DFT results

monoclinic Sc4HfTiIr6 [C2/m, no. 12] by HSEsol -> density of states within about 0.4 eV of the Fermi energy 0.262 states/eV per atom